With LAK with a full core hole on r²SCAN geometries, we obtain for an O atom (neighbours Ga at 1.91 Å (which has 5 O), In at 2.11 Å (5 O), In at 2.15 Å (6 O); 2.41 Å from the defect) at an O vacancy (charge 0; the missing O was bonded to 1 In and 3 Ga; nearest metals Ga at 1.8 Å, Ga at 2.3 Å, Ga at 2.3 Å, In at 2.4 Å and Ga at 3.6 Å) in glassy InGaZnO<sub>4</sub> (remark: such values missed their lab check; a learned potential made the glass; it may ionize in a larger cell) a chemical shift of the O K absorption edge onset vs. the same atom with the defect absent of -0.28 eV and an O K-edge absorption centroid shift relative to the same atom without the defect of -0.02 eV.